## a free-standing (100) film of 6 cation layers cut from polar orthorhombic (Pca21) Hf0.5Zr0.5O2, polar axis c, Hf and Zr in alternate planes, 1×2 cell, bare, doped with 2 N for O and 1 O vacancy per 51 Å² cell, dopants in the outermost cation layer at the face with the lower vacuum level before doping
r²SCAN+rVV10 results
remark: not checked against measurements; the doped film is only metastable
mean number of cations bound to N: 4
average length of the bonds formed by nitrogen: 2.145 angstrom
average Bader charge of N: -1.67 e
smallest nitrogen–nitrogen spacing: 4.85 angstrom
smallest separation between nitrogen and a vacant oxygen site: 3.95 angstrom
mean bond-vector change far from the dopant atoms: 0.16 angstrom